Simulation summary

formula  case  method  remark  result
Ta(110)-supported Zn4 cluster  lowest total energy among the structures sampled, no cluster-surface reaction  PBEsol  the same calculation in r2SCAN+rVV10 missed its lab check  binding energy per atom against isolated adatoms (positive if bound) 0.10 eV; energy to detach one atom as an isolated adatom 0.15 eV; energy per atom relative to the bulk metal -0.31 eV; binding energy per atom against free atoms (positive if bound) 1.90 eV; energy to split into adsorbed clusters of 2 and 2 atoms 0.20 eV
clean IrO2(110) surface with an adsorbed Cu_3 cluster  lowest total energy among the structures sampled, no cluster-surface reaction  PBEsol  the same calculation in r2SCAN+rVV10 missed its lab check; may include a change of the surface itself; the thin slab distorts  binding energy per atom against isolated adatoms (positive if bound) 0.38 eV; energy to detach one atom as an isolated adatom 0.30 eV
clean distorted cubic TaN(100) surface with an adsorbed Nb_2 cluster  lowest total energy among the structures sampled, no cluster-surface reaction  PBEsol  the same calculation in r2SCAN+rVV10 missed its lab check; rests on an intact structure that is metastable against reacting with the surface; a soft, vacancy-free slab, unlike the real crystal  binding energy per atom against isolated adatoms (positive if bound) 1.00 eV; energy to detach one atom as an isolated adatom 2.00 eV
cluster of 2 iron atoms on a silanized, (101)-oriented α-cristobalite SiO2 substrate with 2.4 trimethylsilyloxy and 2.4 OH groups per square nanometre  lowest total energy among the structures sampled, no cluster-surface reaction  r2SCAN+rVV10  this method missed its lab check; may include a change of the surface itself; an atom lies within the surface; rests on an intact structure that is metastable against reacting with the surface; the flat form isn't level  binding energy per atom against isolated adatoms (positive if bound) 0.68 eV; energy to detach one atom as an isolated adatom 1.36 eV; energy per atom relative to the bulk metal 3.46 eV; binding energy per atom against free atoms (positive if bound) 1.42 eV
3-atom Nb cluster on hydroxylated monoclinic HfO2(-111), with 2.3 terminal OH and 2.3 bridging OH per nm²  lowest total energy among the structures sampled, no cluster-surface reaction  r2SCAN+rVV10  this method missed its lab check; may include a change of the surface itself; rests on an intact structure that is metastable against reacting with the surface  binding energy per atom against isolated adatoms (positive if bound) 1.27 eV; energy to detach one atom as an isolated adatom 1.85 eV; energy per atom relative to the bulk metal 2.70 eV; binding energy per atom against free atoms (positive if bound) 4.06 eV
clean InP(110) surface with an adsorbed Cu_3 cluster  lowest total energy among the structures sampled, no cluster-surface reaction  rev-vdW-DF2  the same calculation in r2SCAN+rVV10 missed its lab check; an atom lies within the surface; may include a change of the surface itself; includes the cost of raising sunken adatoms to the surface; the intact adatom is only metastable; rests on an intact structure that is metastable against reacting with the surface; a cluster reacted with the surface in this method; the flat form isn't level  binding energy per atom against isolated adatoms (positive if bound) 0.47 eV
4-atom Ag nanocluster on β-Si3N4(10-10) whose surface holds 4.5 NH2 and 4.5 NH per nm²  lowest total energy among the structures sampled, no cluster-surface reaction  HSE06+D3(BJ)//r2SCAN+rVV10  the same calculation in r2SCAN+rVV10 missed its lab check  binding energy per atom against isolated adatoms (positive if bound) 1.23 eV; binding energy per atom against free atoms (positive if bound) 1.83 eV; energy to split into adsorbed clusters of 2 and 2 atoms 0.67 eV
Mg_4 on clean β-Mo2N(001)  lowest total energy among the structures sampled, no cluster-surface reaction  r2SCAN+rVV10  this method missed its lab check; a larger cell may hold a lower, longer shape; the slab's magnetism may be an artefact  binding energy per atom against isolated adatoms (positive if bound) 0.39 eV; energy to detach one atom as an isolated adatom 0.78 eV; energy per atom relative to the bulk metal -0.43 eV; binding energy per atom against free atoms (positive if bound) 2.25 eV; energy to split into adsorbed clusters of 2 and 2 atoms 0.84 eV
1T-PtSe2-monolayer-supported Mn2 cluster  lowest total energy among the structures sampled, no cluster-surface reaction  HSE06+D3(BJ)//r2SCAN+rVV10  the same calculation in r2SCAN+rVV10 missed its lab check; rests on an intact structure that is metastable against reacting with the surface; the flat form isn't level  binding energy per atom against isolated adatoms (positive if bound) 0.38 eV; energy to detach one atom as an isolated adatom 0.75 eV
In_4/CoSi2(111) (bare, Si-Co-Si-terminated)  lowest total energy among the structures sampled, no cluster-surface reaction  RPBE  the same calculation in r2SCAN+rVV10 missed its lab check  binding energy per atom against isolated adatoms (positive if bound) -0.10 eV; energy to detach one atom as an isolated adatom -0.17 eV; binding energy per atom against free atoms (positive if bound) 2.57 eV; energy to split into adsorbed clusters of 2 and 2 atoms -0.19 eV
clean GaAs(110) surface with an adsorbed Cu_5 cluster  lowest total energy among the structures sampled, no cluster-surface reaction  rev-vdW-DF2  the same calculation in r2SCAN+rVV10 missed its lab check; may include a change of the surface itself; an atom lies within the surface; the intact adatom is only metastable  binding energy per atom against isolated adatoms (positive if bound) 0.69 eV
a 5-atom Sb cluster on bare rutile TiO2(110)  lowest form found, unreacted with the surface  rev-vdW-DF2  the same calculation in r2SCAN+rVV10 missed its lab check; depends on the slab's thickness  binding energy per atom against isolated adatoms (positive if bound) 1.07 eV; energy to detach one atom as an isolated adatom 1.24 eV; binding energy per atom against free atoms (positive if bound) 2.64 eV; energy to split into adsorbed clusters of 3 and 2 atoms 1.35 eV
clean TaC(100) surface with an adsorbed Sb_3 cluster  lowest total energy among the structures sampled, no cluster-surface reaction  PBEsol  the same calculation in r2SCAN+rVV10 missed its lab check  binding energy per atom against isolated adatoms (positive if bound) -0.22 eV; binding energy per atom against free atoms (positive if bound) 3.37 eV
Zn_4 cluster on the bare buckled-dimer Ge(100) surface in its p(2×2) cell  lowest total energy among the structures sampled, no cluster-surface reaction  r2SCAN+rVV10  this method missed its lab check; may include a change of the surface itself  binding energy per atom against isolated adatoms (positive if bound) 0.19 eV; energy to detach one atom as an isolated adatom 0.08 eV; energy per atom relative to the bulk metal 0.25 eV; binding energy per atom against free atoms (positive if bound) 1.44 eV; energy to split into adsorbed clusters of 2 and 2 atoms 0.25 eV